Calculated properties

At the HSE06 level, Ta6WSi in Pm-3 shows a lowest optical-branch frequency at the BZ center (negative for an imaginary mode) of 93.51 cm-1.